Calculated properties

Calculations on V₆GaAl₅ [Immm] with DFT-r2SCAN yield a stiffness matrix element C44 of 162 GPa, a stiffness matrix element C55 of 123 GPa and a stiffness matrix element C66 of 56.3 GPa.
Calculations on CoP₂O₇ [P1̄] with r²SCAN+U yield a stiffness matrix element C11 of 201 GPa, a stiffness matrix element C12 of 43.2 GPa, a stiffness matrix element C13 of 48.9 GPa, a stiffness matrix element C22 of 133 GPa, a stiffness matrix element C23 of 64.2 GPa and a stiffness matrix element C33 of 127 GPa.
Calculations on BiAsTe3 [P21/m] with r²SCAN+rVV10 yield a stiffness matrix element C44 of 17.3 GPa, a stiffness matrix element C55 of 11.9 GPa, a stiffness matrix element C66 of 13.5 GPa, a stiffness matrix element C15 of 3.9 GPa, a stiffness matrix element C25 of 1.3 GPa and a stiffness matrix element C35 of 2.1 GPa.
Calculations on CaRu2Zn3 [P6/mmm] with DFT-r2SCAN yield a stiffness matrix element C11 of 161 GPa, a stiffness matrix element C12 of 75.1 GPa, a stiffness matrix element C13 of 92.8 GPa, a stiffness matrix element C33 of 275 GPa and a stiffness matrix element C44 of 66.8 GPa.
Calculations on CuV₂Te₂O₁₀ [P1̄] with DFT-r2SCAN yield a stiffness matrix element C44 of 60.1 GPa, a stiffness matrix element C55 of 38.3 GPa, a stiffness matrix element C66 of 55.8 GPa, a stiffness matrix element C14 of 19.0 GPa, a stiffness matrix element C15 of -5.2 GPa and a stiffness matrix element C16 of 13.7 GPa.
With r²SCAN+rVV10, we obtain for ordered Hg₀.₂₅Cd₀.₇₅Se [P4̄3m] a stiffness matrix element C11 of 63.8 GPa, a stiffness matrix element C12 of 48.7 GPa and a stiffness matrix element C44 of 21.0 GPa.
With DFT-r2SCAN, we obtain for HfCrIn₅ [P4/mmm] a stiffness matrix element C11 of 109 GPa, a stiffness matrix element C12 of 31.7 GPa, a stiffness matrix element C13 of 64.9 GPa, a stiffness matrix element C33 of 95.6 GPa, a stiffness matrix element C44 of 34.7 GPa and a stiffness matrix element C66 of 25.9 GPa.
Calculations on Sr₃Fe₂RuO₉ [P3̄m1] with r²SCAN+U yield a stiffness matrix element C11 of 289 GPa, a stiffness matrix element C12 of 117 GPa, a stiffness matrix element C13 of 102 GPa, a stiffness matrix element C33 of 301 GPa, a stiffness matrix element C44 of 78.3 GPa and a stiffness matrix element C14 of 17.5 GPa.
With DFT-r2SCAN, we obtain for CaCoN₃ [C2/m] a stiffness matrix element C44 of 12.2 GPa, a stiffness matrix element C55 of 16.4 GPa, a stiffness matrix element C66 of 10.2 GPa, a stiffness matrix element C15 of 2.9 GPa, a stiffness matrix element C25 of -2.9 GPa and a stiffness matrix element C35 of -11.2 GPa.
With r²SCAN+U+rVV10, we obtain for C₂H₆NiO₆ [P2₁/c] a stiffness matrix element C11 of 60.7 GPa, a stiffness matrix element C12 of 26.9 GPa, a stiffness matrix element C13 of 31.1 GPa, a stiffness matrix element C22 of 43.2 GPa, a stiffness matrix element C23 of 29.5 GPa and a stiffness matrix element C33 of 56.8 GPa.
With DFT-r2SCAN, we obtain for Sr₂Ni₅B₄ [C2/m] a stiffness matrix element C46 of -14.6 GPa.
Calculations on La6SiSb2S3 [C2/m] with r²SCAN+rVV10 yield a stiffness matrix element C11 of 149 GPa, a stiffness matrix element C12 of 26.3 GPa, a stiffness matrix element C13 of 25.4 GPa, a stiffness matrix element C22 of 119 GPa, a stiffness matrix element C23 of 63.8 GPa and a stiffness matrix element C33 of 115 GPa.
Calculations on Mn₂GaCrO₆ [P1] with r²SCAN+U yield a stiffness matrix element C11 of 341 GPa, a stiffness matrix element C12 of 160 GPa, a stiffness matrix element C13 of 137 GPa, a stiffness matrix element C22 of 326 GPa, a stiffness matrix element C23 of 143 GPa and a stiffness matrix element C33 of 317 GPa.
Calculations on ScAu3 [Pmmn] with DFT-r2SCAN yield a stiffness matrix element C44 of 51.7 GPa, a stiffness matrix element C55 of 36.2 GPa and a stiffness matrix element C66 of 29.8 GPa.
Calculations on ErRhGa [Pnma] with DFT-r2SCAN yield a stiffness matrix element C44 of 59.6 GPa, a stiffness matrix element C55 of 35.7 GPa and a stiffness matrix element C66 of 16.5 GPa.
With r²SCAN+rVV10, we obtain for MnGaSe₃ [Cmc2₁] a stiffness matrix element C44 of 7.5 GPa, a stiffness matrix element C55 of 26.3 GPa and a stiffness matrix element C66 of 13.9 GPa.
With r²SCAN+U, we obtain for Na2SrMnV2O8 [P21/c] a stiffness matrix element C46 of 1.3 GPa.
Calculations on Ti₂Pd₃Au₂ [C2/m] with DFT-r2SCAN yield a stiffness matrix element C46 of 1.8 GPa.
Calculations on Ba₃Au₄P₂ [C2/m] with r²SCAN+rVV10 yield a stiffness matrix element C46 of -2.1 GPa.
Calculations on Pd₇Se₂ [P2₁/c] with DFT-r2SCAN yield a stiffness matrix element C44 of 35.7 GPa, a stiffness matrix element C55 of 30.6 GPa, a stiffness matrix element C66 of 53.6 GPa, a stiffness matrix element C15 of -4.9 GPa, a stiffness matrix element C25 of -3.6 GPa and a stiffness matrix element C35 of 4.4 GPa.
With r²SCAN+U, we obtain for Fe₂ZrO₅ [Cmcm] a stiffness matrix element C11 of 268 GPa, a stiffness matrix element C12 of 132 GPa, a stiffness matrix element C13 of 133 GPa, a stiffness matrix element C22 of 269 GPa, a stiffness matrix element C23 of 104 GPa and a stiffness matrix element C33 of 248 GPa.
Calculations on KLaP2S6 [P21/c] with DFT-r2SCAN yield a stiffness matrix element C11 of 33.2 GPa, a stiffness matrix element C12 of 15.8 GPa, a stiffness matrix element C13 of 12.8 GPa, a stiffness matrix element C22 of 42.0 GPa, a stiffness matrix element C23 of 24.0 GPa and a stiffness matrix element C33 of 56.4 GPa.
With DFT-r2SCAN, we obtain for SmRh₂Ge₂ [I4/mmm] a stiffness matrix element C11 of 225 GPa, a stiffness matrix element C12 of 110 GPa, a stiffness matrix element C13 of 97.7 GPa, a stiffness matrix element C33 of 210 GPa, a stiffness matrix element C44 of 77.6 GPa and a stiffness matrix element C66 of 101 GPa.
With r²SCAN+U, we obtain for CaNi₂Fe(PO₄)₃ [Imma] a stiffness matrix element C44 of 55.5 GPa, a stiffness matrix element C55 of 71.8 GPa and a stiffness matrix element C66 of 52.1 GPa.
With r²SCAN+rVV10, we obtain for C16H16O3 [P-1] a stiffness matrix element C24 of -4.8 GPa, a stiffness matrix element C25 of 0.1 GPa, a stiffness matrix element C26 of -1.2 GPa, a stiffness matrix element C34 of 3.8 GPa, a stiffness matrix element C35 of 3.1 GPa and a stiffness matrix element C36 of 0.3 GPa.
Calculations on BaBi2S4 [Cmcm] with r²SCAN+rVV10 yield a stiffness matrix element C44 of 19.7 GPa, a stiffness matrix element C55 of 24.8 GPa and a stiffness matrix element C66 of 44.4 GPa.
With r²SCAN+U, we obtain for NaFe2Mo3O12 [P-1] a stiffness matrix element C11 of 98.4 GPa, a stiffness matrix element C12 of 21.9 GPa, a stiffness matrix element C13 of 17.0 GPa, a stiffness matrix element C22 of 123 GPa, a stiffness matrix element C23 of 38.8 GPa and a stiffness matrix element C33 of 91.7 GPa.
Calculations on TaAs₂ [C2/m] with DFT-r2SCAN yield a stiffness matrix element C46 of 17.3 GPa.
With DFT-r2SCAN, we obtain for SmCoC2 [Amm2] a stiffness matrix element C11 of 231 GPa, a stiffness matrix element C12 of 87.2 GPa, a stiffness matrix element C13 of 105 GPa, a stiffness matrix element C22 of 373 GPa, a stiffness matrix element C23 of 157 GPa and a stiffness matrix element C33 of 314 GPa.
Calculations on AgAuF4 [C2/c] with r²SCAN+rVV10 yield a stiffness matrix element C44 of 31.9 GPa, a stiffness matrix element C55 of 14.6 GPa, a stiffness matrix element C66 of 9.1 GPa, a stiffness matrix element C15 of 13.0 GPa, a stiffness matrix element C25 of 14.8 GPa and a stiffness matrix element C35 of 7.0 GPa.
With DFT-r2SCAN, we obtain for FeSn2 [I4/mcm] a stiffness matrix element C11 of 177 GPa, a stiffness matrix element C12 of 20.3 GPa, a stiffness matrix element C13 of 39.1 GPa, a stiffness matrix element C33 of 185 GPa, a stiffness matrix element C44 of 47.9 GPa and a stiffness matrix element C66 of 70.2 GPa.
Calculations on C₁₈H₃₂Cl₂CoN₁₂O₄ [P1̄] with r²SCAN+rVV10 yield a stiffness matrix element C45 of -1.0 GPa, a stiffness matrix element C46 of -0.5 GPa and a stiffness matrix element C56 of 1.0 GPa.